According to ωB97X-D3(BJ), the post-reaction complex for the gas-phase ligand metathesis RhCl3 + Ga(CH3)3 → Rh(CH3)Cl2 + Ga(CH3)2Cl (singlet) has a Σq_Hirshfeld (atoms of reactant 1) of -0.26 e.